At the HSE06 level, Y2MgSe4 [I-42d, tetragonal] shows a calculated smallest valence-to-conduction band separation at the same k-point of 2.58 eV and a calculated band gap with SOC of 2.53 eV.